First-principles data

Within r²SCAN, the (104) face of PdCu₅Al₂ (P4/mmm) is found to have a surface formation energy of 1.54 J m-2.
Within r²SCAN+rVV10, the (101) face of P₄O₇S (P1̄) is found to have a surface formation energy of 0.14 J m-2.
Within r²SCAN, the (10-10) surface of ScHf3 (P63/mmc) is found to have a surface formation energy of 1.79 J m-2.
Within r²SCAN, the (121) face of orthorhombic gadolinium orthoaluminate is found to have a surface formation energy of 1.58 J m-2.
The (010) face of Cu₂ZnSiTe₂Se₂ (P1) was studied in r²SCAN, where its surface formation energy equals 0.40 J m-2.
Within r²SCAN, the (110) face of HoPt (Cmcm) is found to have a surface formation energy of 1.44 J m-2.
The (001) face of Ga₂BiP (I4̄2d) was studied in r²SCAN, where its surface formation energy equals 0.73 J m-2.
Within r²SCAN, the (001) face of La₇Nb₃W₄O₃₀ (P1̄) is found to have a surface formation energy of 0.51 J m-2.
Within r²SCAN+rVV10, the (201̄) face of As₂OSe₂ (P1̄) (remark: may be polar) is found to have a surface formation energy of 0.31 J m-2.
Within r²SCAN+D4, the (0001) face of ZrB (zirconium monoboride) (R3̄m) is found to have a surface formation energy of 1.87 J m-2.
The (101) face of Na₃Ag₄Sb₄ (Immm) was studied in r²SCAN+rVV10, where its surface formation energy equals 0.64 J m-2.
Within r²SCAN+rVV10, the (100) face of ordered ZnSe₀.₅S₀.₅ (P4̄m2) is found to have a surface formation energy of 0.61 J m-2.